Computed values

With r2SCAN meta-GGA, we obtain for BaZrAl8 (C2/m) a shortest Al nearest-neighbour distance of 2.577 Å and a longest Al bond length in the first coordination shell of 3.312 Å. Calculations on Zn2Al5 (C2/m) with r2SCAN meta-GGA yield a shortest Al nearest-neighbour distance of 2.782 Å and a longest Al bond length in the first coordination shell of 2.843 Å. Calculations on In4AlN5 (C2/m) with GGA-PBEsol yield a shortest Al nearest-neighbour distance of 2.146 Å and a longest Al bond length in the first coordination shell of 2.155 Å. Calculations on InAl3AsBi3 (Cm) with r2SCAN meta-GGA yield a shortest Al nearest-neighbour distance of 2.482 Å and a longest Al bond length in the first coordination shell of 2.823 Å. With GGA-PBEsol, we obtain for Al8P3As5 (Pm) a shortest Al nearest-neighbour distance of 2.368 Å and a longest Al bond length in the first coordination shell of 2.463 Å. Calculations on In3AlSb4 (Pm) with GGA-PBE yield a shortest Al nearest-neighbour distance of 2.714 Å and a longest Al bond length in the first coordination shell of 2.759 Å. Calculations on AlInGa4N6 (Cm) with GGA-PBE yield a shortest Al nearest-neighbour distance of 1.900 Å and a longest Al bond length in the first coordination shell of 1.930 Å. With r2SCAN meta-GGA, we obtain for Ti2AgAl5 (P2) a shortest Al nearest-neighbour distance of 2.736 Å and a longest Al bond length in the first coordination shell of 2.896 Å. With GGA-PBE, we obtain for InAl5 (C2/m) a shortest Al nearest-neighbour distance of 2.852 Å and a longest Al bond length in the first coordination shell of 3.247 Å. With GGA-PBE, we obtain for ScInAl2N4 (P2/m) a shortest Al nearest-neighbour distance of 2.082 Å and a longest Al bond length in the first coordination shell of 2.129 Å. Calculations on La3Al3N2O6 (Cm) with GGA-PBEsol yield a shortest Al nearest-neighbour distance of 1.688 Å and a longest Al bond length in the first coordination shell of 1.919 Å. Calculations on In4AlGaAs2Sb4 (Cm) with GGA-PBEsol yield a shortest Al nearest-neighbour distance of 2.541 Å and a longest Al bond length in the first coordination shell of 2.663 Å. Calculations on Ga3AlN4 (Pm) with GGA-PBEsol yield a shortest Al nearest-neighbour distance of 1.895 Å and a longest Al bond length in the first coordination shell of 1.904 Å. With GGA-PBE, we obtain for Ga2Al2SiO8 (C2/m) a shortest Al nearest-neighbour distance of 1.872 Å and a longest Al bond length in the first coordination shell of 2.014 Å. Calculations on AlB3N4 (Pm) with GGA-PBEsol yield a shortest Al nearest-neighbour distance of 1.822 Å and a longest Al bond length in the first coordination shell of 1.948 Å. With GGA-PBE, we obtain for Sc4AlN5 (C2/m) a shortest Al nearest-neighbour distance of 2.150 Å and a longest Al bond length in the first coordination shell of 2.180 Å. With GGA-PBE, we obtain for Sc2InAl3N6 (Amm2) (-2% biaxial strain in the (001) plane) (remark: doubtful) a shortest Al nearest-neighbour distance of 2.001 Å, a longest Al bond length in the first coordination shell of 2.403 Å and an out-of-plane strain ε_⊥ for the (001) orientation of 1.997 %. With GGA-PBE, we obtain for Mg3Al2N4 (C2/c) a shortest Al nearest-neighbour distance of 1.878 Å and a longest Al bond length in the first coordination shell of 1.946 Å. Calculations on In2GaAlN4 (Cm) with GGA-PBE yield a shortest Al nearest-neighbour distance of 1.887 Å and a longest Al bond length in the first coordination shell of 1.986 Å. Calculations on In2AlPAs2 (Cm) with DFT-LDA yield a shortest Al nearest-neighbour distance of 2.344 Å and a longest Al bond length in the first coordination shell of 2.457 Å. Calculations on ScAlO3 (Cm) with r2SCAN meta-GGA yield a shortest Al nearest-neighbour distance of 1.781 Å and a longest Al bond length in the first coordination shell of 2.047 Å. With GGA-PBE, we obtain for In3Ga2AlN6 (Cm) a shortest Al nearest-neighbour distance of 1.920 Å and a longest Al bond length in the first coordination shell of 1.990 Å. Calculations on Cr2AlAs (P2_1) with GGA-PBEsol yield a shortest Al nearest-neighbour distance of 2.459 Å and a longest Al bond length in the first coordination shell of 3.034 Å. With r2SCAN meta-GGA, we obtain for η2-AlCu a shortest Al nearest-neighbour distance of 2.380 Å and a longest Al bond length in the first coordination shell of 3.051 Å.